First-principles data

| Formula | Symmetry | Method | Result |
|---|---|---|---|
| WCo₂Al | P4/mmm, No. 123 | PBE | electronic density of states near the Fermi level (within about 0.2 eV) 0.476 states/eV per atom; Fermi-surface average of vF 3.874 10⁵ m/s; modulus of rigidity (Hill average) 138.6 GPa; E_Hill 345.7 GPa; c11 446.1 GPa; c12 103.5 GPa |
| Sc₃PbC | Pm-3m, No. 221 | PBE | electronic density of states near the Fermi level (within about 0.2 eV) 0.526 states/eV per atom |